Crystal; Symmetry; Method; Average DOS within approximately ±0.4 eV of the Fermi level [states/eV per atom]
monoclinic Ga₄Al₄N₇As; Cm; vdW-DF2; 0.037
monoclinic Sc₆TeS₄; C2/m; r²SCAN+SOC; 0.571